When a chlorine interstitial defect in 2H-AlN (charge +1) is calculated with HSE06 hybrid DFT, the distance between Cl and its 2nd closest neighboring N atom is 2.25 angstrom and the Cl–N stretching force constant for the 2nd nearest N atom is 4.2 eV/Å².